{"compound": "Ge3C", "space_group": "P3m1, #156", "system": "+0.8% biaxial strain in the (0001) plane", "method": "PBE", "strain normal to the (0001) plane [%]": -0.290}
{"compound": "ordered In0.75Ga0.25Se0.75S0.25", "space_group": "P3m1, #156", "system": "+2% biaxial strain in the (0001) plane", "method": "r2SCAN+D3(BJ)", "strain normal to the (0001) plane [%]": -1.325}
{"compound": "berlinite (aluminium orthophosphate)", "space_group": "P3_121, #152", "system": "+0.8% biaxial strain in the (0001) plane", "method": "PBEsol", "strain normal to the (0001) plane [%]": -0.245}
{"compound": "ordered Cd0.5Zn0.5SnO3", "space_group": "R3, #146", "system": "-0.5% biaxial strain in the (0001) plane", "method": "PBE", "strain normal to the (0001) plane [%]": 0.456}
{"compound": "ScCo4Si", "space_group": "P-6m2, #187", "system": "+2.4% biaxial strain in the (0001) plane", "method": "PBE", "strain normal to the (0001) plane [%]": -1.847}
{"compound": "14H-carborundum", "system": "-0.8% biaxial strain in the (0001) plane", "method": "PBEsol", "strain normal to the (0001) plane [%]": 0.182}
{"compound": "FeIr", "space_group": "R-3m, #166", "system": "-3% biaxial strain in the (0001) plane", "method": "PBEsol", "strain normal to the (0001) plane [%]": 1.304}
{"compound": "In5Sb4Bi", "space_group": "R3m", "system": "+2.4% biaxial strain in the (0001) plane", "method": "PBEsol", "strain normal to the (0001) plane [%]": -1.543}
{"compound": "paraelectric LiNbO3", "space_group": "R-3c", "system": "-4.5% biaxial strain in the (0001) plane", "method": "PBEsol", "strain normal to the (0001) plane [%]": 3.832}
{"compound": "ordered Mg0.5Cd0.5", "space_group": "P3m1, #156", "system": "+1.5% biaxial strain in the (0001) plane", "method": "PBE", "strain normal to the (0001) plane [%]": -1.092}
{"compound": "GeSi5", "space_group": "P3m1", "system": "-1% biaxial strain in the (0001) plane", "method": "PBE", "strain normal to the (0001) plane [%]": 0.316}
{"compound": "Ti3Ta3Al2C4", "space_group": "P-3m1, #164", "system": "+1.2% biaxial strain in the (0001) plane", "method": "PBE", "strain normal to the (0001) plane [%]": -0.703}
{"compound": "2H-copper aluminum dioxide", "space_group": "P6_3/mmc, #194", "system": "-2% biaxial strain in the (0001) plane", "method": "PBEsol", "remark": "doubtful", "strain normal to the (0001) plane [%]": 0.693}
{"compound": "Zr5Sn3Se", "space_group": "P6_3/mcm, #193", "system": "+1.6% biaxial strain in the (0001) plane", "method": "PBEsol", "strain normal to the (0001) plane [%]": -0.900}
{"compound": "BaSr2Ti3O9", "space_group": "P-3m1, #164", "system": "-2% biaxial strain in the (0001) plane", "method": "PBE", "strain normal to the (0001) plane [%]": 1.216}
{"compound": "InGa2N3", "space_group": "P3m1, #156", "system": "-1% biaxial strain in the (0001) plane", "method": "PBEsol", "strain normal to the (0001) plane [%]": 0.557}
{"compound": "ordered In0.5Sc0.25Al0.25N", "space_group": "R3m, #160", "system": "-1% biaxial strain in the (0001) plane", "method": "PBEsol", "strain normal to the (0001) plane [%]": 0.489}
{"compound": "MgZnO2", "space_group": "R3m", "system": "+0.8% biaxial strain in the (0001) plane", "method": "PBEsol", "strain normal to the (0001) plane [%]": -0.602}
{"compound": "PbSnSbCl", "space_group": "R3m, #160", "system": "+1% biaxial strain in the (0001) plane", "method": "PBEsol", "strain normal to the (0001) plane [%]": -1.440}
{"compound": "ordered Zr0.25Ti0.75N", "space_group": "R-3m, #166", "system": "+1.5% biaxial strain in the (0001) plane", "method": "PBE", "strain normal to the (0001) plane [%]": -1.095}
{"compound": "InGa3Se3S", "space_group": "P3m1", "system": "-1.6% biaxial strain in the (0001) plane", "method": "PBE+D3(BJ)", "strain normal to the (0001) plane [%]": 0.940}
{"compound": "Mo3InSe3", "space_group": "P63/m", "system": "-1% biaxial strain in the (0001) plane", "method": "PBEsol", "strain normal to the (0001) plane [%]": 0.239}
{"compound": "Mn3Ni3SbP2", "space_group": "P-6, #174", "system": "-1.2% biaxial strain in the (0001) plane", "method": "PBE", "strain normal to the (0001) plane [%]": 1.503}
{"compound": "In3ScO6", "space_group": "R3, #146", "system": "-0.75% biaxial strain in the (0001) plane", "method": "PBEsol", "strain normal to the (0001) plane [%]": 0.813}